At the PBEsol level, the (010) surface of Sc2TiSiO7 (Cm) (4.3 Å film) shows a nearest-neighbor distance averaged over all atoms of 1.774 Å, a geometric slab thickness excluding atomic radii of 3.121 Å and a minimum atomic pair distance r_min of 1.620 Å.